Simulation summary

According to PBEsol on r2SCAN geometries, an extra Sb atom in amorphous sp²-bonded BN (lowest-energy site per supercell, averaged over supercells) (remark: not checked against measurements; the glass is a bond-switching model; the guest binds to a flaw of the glass in some cells) has a (+2/+1) level relative to the valence band maximum of 0.03 eV and a (+1/0) level relative to the valence band maximum of 0.57 eV.

According to harmonic transition-state theory on rev-vdW-DF2, the reaction SiBrCl2* → SiBrCl* + Cl* on Si-terminated ZrSi2(021) (axes c < a < b) (remark: this method missed its lab check on barriers; the barrier may be too low, as DFT didn't follow the whole path) has a base-10 logarithm of the forward reaction rate constant in s⁻¹ at 200 °C of 10.2, a base-10 logarithm of the forward reaction rate constant in s⁻¹ at 300 °C of 10.6, a base-10 logarithm of the forward reaction rate constant in s⁻¹ at 400 °C of 10.9 and a log10 kb (s⁻¹ per site, unit coverages) at 300 °C of 4.5.

According to RPBE on rescaled r2SCAN geometries, an isolated 1.28 nm thick (100) slab of nickel monosilicide [Pnma, no. 62] (slab of 20 atomic layers cleaved to leave Si 0.87 Å above the underlying Ni plane on each face, upper face carrying an ordered array of 5.4 O adatoms per nm²) has a N(EF) per atom of the conductor of 0.339 states/(eV atom).

According to LAK on r2SCAN geometries, cubic BN (F-43m) doped with Ge on 6.25% of the B sites (5.3×10²¹ cm⁻³) (regularly spaced neutral dopants, constrained to the pristine r2SCAN cell, no SO coupling) (remark: not checked against measurements) has a mean energy of the Ge s level in the conduction band (above the valence band edge) of 8.24 eV, a bottom of the Ge s level in the conduction band (above the valence band edge) of 8.10 eV, a top of the Ge s level in the conduction band (above the valence band edge) of 8.34 eV, a filling of the Ge s level in the conduction band of 0.0 % and a share on Ge of the Ge s level in the conduction band of 32 %.